{"formula": "clean m-ZrO2(-111)", "case": "ligand transfer O* + BF3 → O-BF2* + F*, which hands F to a top Zr atom (originally bonded to 6 O), 1.33 nm² surface cell", "xc": "r²SCAN+rVV10", "ZPVE correction to the adsorption energy before reaction [eV]": 0.05}